[DFT-LDA] AsGa₄N₃ (space group P3m1), +3% biaxial strain in the (10-10) plane: N(E) within ~0.2 eV of EF = 0.115 states/eV per atom
[HISS] Zr2CuH2 (space group I4/mmm) (remark: doubtful: it relaxed to a cell whose proportions differ from the given one's by over 8%): N(E) within ~0.2 eV of EF = 0.230 states/eV per atom
[HSE06 hybrid DFT] Al₂CuW (space group P4/mmm), on the lattice of WPt2Cu: N(E) within ~0.2 eV of EF = 0.436 states/eV per atom
[r²SCAN+D3(BJ)-ATM] Ag₅Sn (space group R32), +2.4% biaxial strain in the (10-10) plane: N(E) within ~0.2 eV of EF = 0.255 states/eV per atom, E_strained − E_unstrained = 8.204 meV per atom, average of the two in-plane principal stresses (tension taken as positive) = 3.032 GPa